Within HSE06, F6InMnTl (space group P-31c, No. 163) is found to have a theoretical direct gap E_g^dir of 4.45 eV and a theoretical band gap including spin-orbit coupling of 4.21 eV. Ba2O6SnTa (space group I4/m, No. 87) was studied in r²SCAN, where its volume per atom equals 14.9 Å3/atom. Within r²SCAN, Nb5Sn (space group Cmmm, No. 65) is found to have an absorption cross section per particle volume (C_abs/V) for a small sphere immersed in water, 400 to 700 nm of 12 μm²/μm³ and an absorption cross section per particle volume (C_abs/V) for a small sphere immersed in water, 700 to 1350 nm of 3.7 μm²/μm³. ClHg2P3 (space group C2/c, No. 15) was studied in r²SCAN, where its dE_g/dP equals -6.6 meV/GPa, its theoretical band gap volume deformation potential equals 0.35 eV, its theoretical dE_g^dir/d ln V equals -1.84 eV and its hydrostatic bulk modulus equals 53.4 GPa. Rb3LuP2S8 (space group P21) was studied in r2SCAN+rVV10, where its E_above_hull equals 0.0 meV per atom, its atomization energy per atom equals 4.01 eV per atom and its theoretical density equals 3.44 g cm⁻³. Within r²SCAN, NiPtTi2 (space group Pmmn, No. 59) is found to have a bare intraband plasma frequency ħω_p of 2.85 eV, a lowest bare plasma energy over all polarisations of 1.90 eV, an energy of the lowest-lying plasmon of 12.52 eV, a solar absorptance at zero transmittance of 42 %, a light transmittance τ_v of a 10 nm layer of 21 % and a hyperbolic bandwidth of 0.00 eV. Within r²SCAN, Sr3Ni4P4 (space group Immm) is found to have a compression modulus of 95 GPa. AlRh5Zn2 (space group I4/mmm, No. 139) was studied in r²SCAN, where its plasma frequency equals 4.37 eV, its root-mean-square Fermi velocity equals 3.90 ×10⁵ m/s, its ρλ equals 10.7 ×10⁻¹⁶ Ω m², its lowest free-carrier plasma energy equals 3.82 eV, its plasma frequency along the direction where it is highest equals 4.62 eV and its ρ_0λ along the best axis equals 9.87 ×10⁻¹⁶ Ω m². AuBa2In4Pd (space group Amm2, No. 38) was studied in r²SCAN, where its Fermi-level density of states g(E_F) in the presence of SOC equals 0.51 per eV per atom. Ni3SiZn2 (space group Cmmm, No. 65) was studied in r²SCAN, where its theoretical bandgap energy equals 0.00 eV. Within HSE06, Ce2RbS8Sb (space group Cm, No. 8) is found to have a theoretical bandgap energy of 1.90 eV. Within r2SCAN+rVV10, Fr2SiAs2 (space group Ibam) is found to have a formation energy per atom of -0.57 eV per atom. Within r2SCAN+rVV10, O2Rb6Se (space group P31m, No. 157) is found to have an electron effective mass of 0.36 mₑ. TiNi5Ga2 (space group I4/mmm) was studied in r²SCAN, where its Ti 3d projected DOS at the Fermi level (states/eV per Ti atom) equals 0.26, its Ni 3d projected DOS at the Fermi level (states/eV per Ni atom) equals 0.26, its Ga 4s projected DOS at the Fermi level (states/eV per Ga atom) equals 0.018 and its Ga 4p projected DOS at the Fermi level (states/eV per Ga atom) equals 0.20. Within r²SCAN, Na2O5Si2 (space group P21/c, No. 14) is found to have a ⟨V_Bader⟩(Na) of 8.8 Å3, a ⟨V_Bader⟩(Si) of 2.8 Å3 and a ⟨V_Bader⟩(O) of 18.5 Å3. Within r2SCAN+U shifted to the HSE06 gap, Co2O7V2 (space group C2/m, No. 12) is found to have a n_a(589 nm) of 2.41, an index of refraction at 589 nm for light polarized perpendicular to the ab-plane of 2.51 and a n (E ∥ b, λ = 589 nm) of 2.52. Br6MnNpRb (space group P-31c, No. 163) was studied in r2SCAN+U, where its theoretical direct gap E_g^dir equals 2.86 eV and its theoretical band gap including spin-orbit coupling equals 2.72 eV. Within r2SCAN+U, K14Fe4O13 (space group P21/c) is found to have an electron effective mass for density of states calculations of 0.59 mₑ, an effective density of states at the conduction band edge at room temperature of 1.1e+19 cm⁻³, an energy offset of the next same-spin conduction band of 0.00 eV, an effective mass (holes) of 48 mₑ, a hole density-of-states effective mass of 13 mₑ and a N_V (300 K) of 1.2e+21 cm⁻³. AlAu3Cu (space group C2/m, No. 12) was studied in r²SCAN, where its formation energy per atom equals -0.19 eV per atom. La2YAg (space group Imm2) was studied in r²SCAN, where its silver 4d occupation number per atom equals 9.7 and its centroid of the occupied Ag 4d PDOS (E_F = 0) equals -4.98 eV. Ba2NiO6Ru (space group Fm-3m, No. 225) was studied in r2SCAN+U, where its volume per atom equals 12.9 Å3/atom. Within r2SCAN shifted to the HSE06 gap, 2H-CuGaO2 is found to have a theoretical energy difference ΔE (absorption onset minus band gap) of 1.90 eV, an energy at which direct absorption first reaches 10 per micrometre of 4.52 eV, a direct contribution to the absorption coefficient at 589 nm of 0.00 per μm and a limiting efficiency of a 0.5-micrometre-thick solar cell based on the direct absorption spectrum of 0.0 %. Within r²SCAN, ordered Hf0.5Zr0.5Rh3 (space group P4/mmm, No. 123) is found to have an ε_2^inter(3 eV) of 21 and an ε_2^inter(5 eV) of 11. CaSn5Te6 (space group C2/m, No. 12) was studied in r2SCAN+rVV10, where its formation energy per atom equals -0.54 eV per atom.